Relaxed structures from a DFT study of the reaction Al(CH3)2Cl* → Al(CH3)2* + Cl* on Al/Rh-terminated RhAl(110) precovered with 3.0 PF3 per nm²

They can include metastable forms and reference structures, such as a clean host or a free molecule. Learned potentials proposed many of the starting structures, and made any amorphous part.

A slab (Al32F9P3Rh32), relaxed in rev-vdW-DF2 with the first 32 atoms held:
76
Lattice="10.3569 0 0 -3.4523 9.7646 0 0 0 25" pbc="T T F"
Rh 0.863 1.221 6
Al 3.452 1.221 6
Rh 6.042 1.221 6
Al 8.631 1.221 6
Al 0 3.662 6
Rh 2.589 3.662 6
Al 5.178 3.662 6
Rh 7.768 3.662 6
Rh -0.863 6.103 6
Al 1.726 6.103 6
Rh 4.315 6.103 6
Al 6.905 6.103 6
Al -1.726 8.544 6
Rh 0.863 8.544 6
Al 3.452 8.544 6
Rh 6.042 8.544 6
Al 0 0 8.114
Rh 2.589 0 8.114
Al 5.178 0 8.114
Rh 7.768 0 8.114
Rh -0.863 2.441 8.114
Al 1.726 2.441 8.114
Rh 4.315 2.441 8.114
Al 6.905 2.441 8.114
Al -1.726 4.882 8.114
Rh 0.863 4.882 8.114
Al 3.452 4.882 8.114
Rh 6.042 4.882 8.114
Rh -2.589 7.324 8.114
Al 0 7.324 8.114
Rh 2.589 7.324 8.114
Al 5.179 7.324 8.114
Rh 0.864 1.22 10.177
Al 3.444 1.206 10.247
Al 8.632 1.222 10.235
Rh 6.002 1.252 10.21
Rh 2.628 3.63 10.21
Al -0.001 3.661 10.236
Al 5.189 3.678 10.246
Rh 7.766 3.662 10.177
Rh -0.907 6.129 10.21
Al 1.713 6.085 10.245
Rh 4.273 6.131 10.21
Al 6.894 6.09 10.247
Rh 0.904 8.514 10.21
Rh 6.084 8.518 10.21
Al -1.715 8.559 10.246
Al 3.466 8.563 10.243
Rh 2.597 0.001 12.244
Rh 7.777 0.013 12.227
Rh -0.863 2.441 12.247
Rh 0.857 4.874 12.23
Rh 6.04 4.89 12.244
Al -0.009 0.046 12.424
Al 5.195 0.003 12.36
Al 1.677 2.436 12.421
Al 6.951 2.448 12.424
Al 8.642 4.834 12.421
Al 3.44 4.87 12.361
Al -0.008 7.307 12.361
Al 5.175 7.34 12.36
Rh 4.318 2.443 12.462
Rh -2.589 7.326 12.462
Rh 2.589 7.324 12.469
P 4.298 2.401 14.64
P 2.548 7.267 14.649
P 7.73 7.293 14.64
F 4.716 1.077 15.404
F 2.954 2.668 15.429
F 3.117 6 15.413
F -1.963 6.093 15.429
F 6.34 7.284 15.401
F 1.162 7.353 15.411
F 5.212 3.396 15.459
F 3.306 8.364 15.49
F -1.961 8.466 15.462
